{"compound": "PtNiSi2 (platinum nickel silicide)", "space_group": "Pmc2_1", "system": "(010) face, 11.6 Å thick film", "method": "GGA-PBEsol", "N(E) within ~0.2 eV of EF [states/eV per atom]": 0.501}